First-principles data

m-phase ZrO₂(010) film between TiN(001) contacts with 5.5 added oxygen atoms per square nanometer, Cl on N's site (in the electrode's outer plane; nearest its centre are Cl at 0.0 Å, Ti at 2.4 Å and Ti at 2.5 Å) in a stack | PBEsol on r²SCAN geometries (remark: atoms' shifts narrowly missed their lab check; one small model of the interface) | defect-induced N 1s XPS binding energy shift in the initial-state approximation, averaged over 2 atoms located 3.0 Å from the center of the defect -0.08 eV | initial-state O 1s BE with the defect minus that without it, for one atom 3.0 Å from the defect center -0.03 eV | initial-state ΔBE(N 1s) due to the defect (avg. of 2 atoms, lower ΔBE of 2 site types 3.1 Å from defect center) -0.03 eV | defect-induced ΔEB(N 1s) (initial state, averaged over 2 atoms 3.1 Å from the defect center, higher of 2 distinct values there) 0.07 eV | initial-state O 1s BE with the defect minus that without it, for one atom 3.1 Å from the defect center 0.08 eV | initial-state N 1s BE with the defect minus that without it, for one atom 3.2 Å from the defect center 0.09 eV
Al₂SiO₅/GaN(0001), N dangling bond (backed by three Ga) (charge 0; spin moment 1 μB; 1.2 Å into the GaN from the interface at the N face (000-1) of GaN; nearest its centre are N at 0.0 Å, Ga at 1.9 Å and Ga at 1.9 Å) in a stack | PBEsol on HSE06 geometries (remark: atoms' shifts narrowly missed their lab check; one small model of the interface) | defect-induced N 1s XPS binding energy shift in the initial-state approximation, averaged over 4 atoms located 3.2 Å from the center of the defect -0.02 eV | initial-state N 1s BE with the defect minus that without it, for one atom 3.3 Å from the defect center -0.02 eV | initial-state O 1s BE with the defect minus that without it, for one atom 3.3 Å from the defect center -0.08 eV | initial-state O 1s BE with the defect minus that without it, for one atom 3.5 Å from the defect center -0.10 eV | initial-state Al 2p BE with the defect minus that without it, for one atom 3.6 Å from the defect center -0.05 eV
Si₃N₄-on-silicon system with (001) substrate orientation, interstitial H (charge -1; 4.6 Å into the amorphous Si3N4 from the interface; nearest its centre are H at 0.0 Å, Si at 1.4 Å and N at 2.2 Å) in a stack | PBEsol on HSE06 geometries (remark: atoms' shifts narrowly missed their lab check; one small model of the interface) | initial-state N 1s BE with the defect minus that without it, for one atom 3.3 Å from the defect center -0.15 eV | initial-state N 1s BE with the defect minus that without it, for one atom 3.4 Å from the defect center -0.20 eV
Si₃N₄ on the polar planes of Al₀.₂₅Ga₀.₇₅N, interstitial H (charge -1; 0.9 Å into the amorphous Si3N4 from the interface at the metal face (0001) of Al0.25Ga0.75N; nearest its centre are H at 0.0 Å, Ga at 1.5 Å and H at 2.0 Å) in a stack | PBEsol on HSE06 geometries (remark: atoms' shifts narrowly missed their lab check; one small model of the interface; a bond of the stack has broken) | initial-state N 1s BE with the defect minus that without it, for one atom 3.0 Å from the defect center -0.43 eV | defect-induced initial-state N 1s binding-energy shift for one atom 3.1 Å from the defect center (lower-valued of 2 site types at that distance) -0.52 eV | defect-induced chemical shift of the nitrogen 1s binding energy (initial state, one atom, higher-valued of 2 environments at 3.1 Å from the defect centre) -0.44 eV | initial-state Ga 2p BE with the defect minus that without it, for one atom 3.2 Å from the defect center -0.29 eV | initial-state N 1s BE with the defect minus that without it, for one atom 3.2 Å from the defect center -0.44 eV | initial-state Si 2p BE with the defect minus that without it, for one atom 3.2 Å from the defect center -0.32 eV
Al₂O₃/GaN(0001), interstitial H (charge -1; 2.7 Å into the GaN from the interface at the Ga face (0001) of GaN; nearest its centre are H at 0.0 Å, Ga at 1.8 Å and Ga at 1.9 Å) in a stack | PBEsol on HSE06 geometries (remark: atoms' shifts narrowly missed their lab check; one small model of the interface; the glass has partly ordered) | initial-state N 1s BE with the defect minus that without it, for one atom 3.8 Å from the defect center -0.30 eV
Si₂N₂O-on-silicon system with (001) substrate orientation, O vacancy (charge +2; 2.8 Å into the amorphous Si2N2O from the interface; nearest its centre are O at 2.1 Å, O at 2.2 Å and Si at 2.6 Å) in a stack | PBEsol on HSE06 geometries (remark: atoms' shifts narrowly missed their lab check; one small model of the interface) | defect-induced N 1s XPS binding energy shift in the initial-state approximation, averaged over 2 atoms located 3.1 Å from the center of the defect 0.66 eV | initial-state N 1s BE with the defect minus that without it, for one atom 3.2 Å from the defect center 0.70 eV | initial-state O 1s BE with the defect minus that without it, for one atom 3.2 Å from the defect center 0.61 eV | initial-state N 1s BE with the defect minus that without it, for one atom 3.3 Å from the defect center 0.88 eV | initial-state O 1s BE with the defect minus that without it, for one atom 3.3 Å from the defect center 1.05 eV | defect-induced initial-state Si 2p binding-energy shift for one atom 3.4 Å from the defect center (lower-valued of 2 site types at that distance) 0.55 eV